DFT results

Q: What does r2SCAN+rVV10 give for a neutral B self-interstitial in rhombohedral BN (supercell size: 50 atoms)?
A: The largest shift of a host atom is 0.373 Å.

Task: estimate the r²SCAN result for a neutral N interstitial in Ga2Al3N5 (R3m) (40-atom cell).
Answer: largest shift of a host atom 0.873 Å